HSE run on FeNi3 (Pmmn, orthorhombic), -3% equibiaxial strain in (001) finished: density of states within about 0.2 eV of the Fermi energy = 0.293 states/eV per atom, near-E_F spin polarization = -31.05 %, largest on-site spin moment = 3.353 Bohr magnetons; vs experimental value: unstrained FeNi3 (Cu3Au type (L1_2), Pm-3m): ordered moment 2.97 μB (for Fe, 298 K, neutron diffraction and magnetization)
MS0 run on CoPt3 (P4/nmm) (remark: doubtful: it includes the strain energy of another functional's geometry) finished: heat of formation = -0.07 eV per atom
HSE run on Mg2O6PbZr (R3, rhombohedral), +1% equibiaxial strain in (0001) finished: theoretical E_g (direct) = 4.063 eV, hole effective mass (harmonic mean over directions) = 2.081 m₀, strain-induced change in total energy = 2.188 meV/atom, mean in-plane stress σ_∥ (positive = tensile) = 3.259 GPa
HSE run on PdSb3Sc2 (P-4m2, tetragonal), -1.5% equibiaxial strain in (001) finished: theoretical band gap E_g = 0.00 eV
r2SCAN+D3(BJ) run on C6H11NO2 (P-1, triclinic) finished: average electron effective mass = 2.40 m₀
PET-OMat-S (machine-learned potential) run on BrCl2Cs3 (P-6m2, hexagonal) finished: heat of formation = -2.02 eV per atom
PET-OMat-S (machine-learned potential) run on Se3V2 (R-3, rhombohedral) finished: lowest optical-branch frequency at the BZ center (negative for an imaginary mode) = -104.3 cm-1
HSE run on HfTi3O8 (P422) finished: theoretical E_g (direct) = 3.888 eV, median optical transition energy = 8.174 eV
MACE-MPA-0 (machine-learned potential) run on Co3Fe2Ga (P-3m1, trigonal) (remark: without LO-TO splitting) finished: highest Γ-point phonon frequency = 253 cm-1
PET-MAD-S 1.6 (machine-learned potential) run on As5Ga6InP2 (Imm2, orthorhombic) finished: V/N = 22.8 Å³ per atom
r²SCAN run on AsGa4PSb2 (Cm, monoclinic), +4.5% shear deformation between [001] and [010] finished: strain-induced change in total energy = 6.691 meV/atom, shear stress σ_s = 1.907 GPa
MGGAC run on FSmTe (P4/nmm, tetragonal) finished: density of states within about 0.2 eV of the Fermi energy = 2.027 states/eV per atom, near-E_F spin polarization = 78.48 %, largest on-site spin moment = 5.187 Bohr magnetons
HSE run on CdSeSnTe (P4/mmm, tetragonal) finished: density of states within about 0.2 eV of the Fermi energy = 0.131 states/eV per atom
GGA-PBEsol run on Ba2IrPdIn4 (Amm2) finished: V/N = 25.6 Å³ per atom
r²SCAN run on MgZn5S4Se2 (P3m1) finished: average electron effective mass = 0.19 m₀
LDA+SOC run on HfMoN2 (P4/mmm, tetragonal), same cell size and shape as TiMoN2 finished: density of states within about 0.2 eV of the Fermi energy = 0.535 states/eV per atom
HSE run on P2W (Cmc2_1, orthorhombic), +3.6% shear deformation between [100] and [001] finished: density of states within about 0.2 eV of the Fermi energy = 0.120 states/eV per atom
r2SCAN+SOC run on CIn2Pb (P6_3/mmc, hexagonal) finished: density of states within about 0.2 eV of the Fermi energy = 0.282 states/eV per atom
r²SCAN run on Co2NiSi3Zr3 (P3m1, trigonal) finished: density of states within about 0.2 eV of the Fermi energy = 0.268 states/eV per atom
GGA-PBEsol run on Ni7Sn3 (C2/m, monoclinic) finished: density of states within about 0.2 eV of the Fermi energy = 0.556 states/eV per atom
HSE run on Ge6HfPt6 (P6/mmm, hexagonal) finished: density of states within about 0.4 eV of the Fermi energy = 0.384 states/eV per atom
r²SCAN run on BaCu4P2 (R-3m, rhombohedral) finished: theoretical band gap E_g = 0.00 eV
OFR2 run on CuSb2Sr (P4/nmm, tetragonal), same cell size and shape as CaCuSb2 finished: density of states within about 0.2 eV of the Fermi energy = 0.424 states/eV per atom
GGA-PBEsol run on CoMo8 (I4/mmm, tetragonal) finished: magnetic moment per atom = 0.26 Bohr magnetons per atom
HSE run on HgLuSn2 (P4/nmm, tetragonal), same cell size and shape as LuGaSn2 (remark: doubtful) finished: density of states within about 0.2 eV of the Fermi energy = 0.389 states/eV per atom
HSE run on N-Nb2O5 (C2/m, monoclinic), -2% equibiaxial strain in (001) finished: relative change in the (001) interplanar spacing = 0.877 %
DD-RSH-CAM run on C8H5ClN4 (P-1), at 3 GPa finished: theoretical band gap E_g = 4.51 eV
WC run on MgO8Sb4 (P-1, triclinic) finished: hole effective mass (harmonic mean over directions) = 1.529 m₀
r2SCAN+D3(BJ) run on S2Se2TaTi (C2/m, monoclinic) finished: heat of formation = -1.27 eV per atom
rev-vdW-DF2 run on F5O2Pd (P1, triclinic) finished: theoretical band gap E_g = 0.00 eV
r²SCAN run on Fe6Mn (C2/m, monoclinic), under uniaxial strain of +2% in the [010] direction (remark: not the ground state; doubtful: it relaxed to a cell whose proportions differ from the given one's by over 8%) finished: magnetic moment per atom = 2.90 Bohr magnetons per atom
HSE run on GeHg3O4 (P1, triclinic) finished: theoretical E_g (direct) = 3.346 eV, median optical transition energy = 6.504 eV